Computed values

| Compound | Theory | Remark | DC dielectric constant |
|---|---|---|---|
| Ta0.53Al0.47Ox glass | r²SCAN | a learned potential made the glass | 12.5 |